PBEsol predicts that orthorhombic ScHfGaGe₃ (Amm2, no. 38) has a volume per atom of 17.4 A^3/atom.
r²SCAN predicts that rhombohedral BaAlBO₄ (R3, no. 146) has a volume per atom of 13.5 A^3/atom.
PBEsol gives rhombohedral TiV₇ (R3̄m, no. 166) a volume per atom of 13.3 A^3/atom.
r2SCAN+rVV10 gives rhombohedral Tl₂ZrI₆ (R3̄, no. 148) a volume per atom of 40.3 A^3/atom.